Simulation summary

compound; method; interface energy E_int [J m⁻²]
Gd3Si5/AlN (000-1) contact; r²SCAN; 1.17
TiSb on Si(111); r²SCAN; 0.67